Computed values

compound  case  method  result
gaseous SeHI  name: hydridoiodoselenium  ωB97M-V//ωB97X-D3(BJ)  positive-ion energy change on relaxing from the neutral's geometry -0.05 eV; energy change of the anion on relaxation from the neutral geometry -1.10 eV
gaseous HfCpMe2  name: (cyclopentadienyl)dimethylhafnium  ωB97M-V//ωB97X-D3(BJ)  positive-ion energy change on relaxing from the neutral's geometry -0.27 eV; energy change of the anion on relaxation from the neutral geometry -0.02 eV
gaseous Li(MeCp)  name: (methylcyclopentadienyl)lithium  ωB97M-V//ωB97X-D3(BJ)  positive-ion energy change on relaxing from the neutral's geometry -0.36 eV
gaseous SnFBr2  name: dibromofluorotin  ωB97M-V//ωB97X-D3(BJ)  positive-ion energy change on relaxing from the neutral's geometry -0.93 eV; energy change of the anion on relaxation from the neutral geometry -0.70 eV